r2SCAN+rVV10 predicts that HgZn2In4Se9 (P3m1, No. 156) has a shear modulus of 16 GPa and a Young's modulus of 43 GPa.
r2SCAN+U gives Y2NiSiO6 (Pna21, No. 33) a calculated band gap of 3.5 eV.
r²SCAN predicts that LaPtAu (P-62m, No. 189) has an energy of formation of -1.0 eV/atom.
r²SCAN predicts that MnFeCo (I4mm, No. 107) has a density of 7.69 g/cm³, an energy above competing phases of 128 meV/atom, a cohesive energy of 4.27 eV/atom and a states at Fermi level of 0.62 per eV per atom.